DFT results

compound; case; functional; remark; height of the sulfur atom over the uppermost atoms of the pristine surface [Å]; shift of S from its lattice site [Å]; shortest S–W distance [Å]; net Bader charge of S [e]; maximum host-atom displacement [Å]
W(110) with one top-layer W atom replaced by S; S relaxes off the site; rev-vdW-DF2; metastable, as the impurity lies lower away from the site; 1.23; 1.72; 2.40; -0.84; 0.10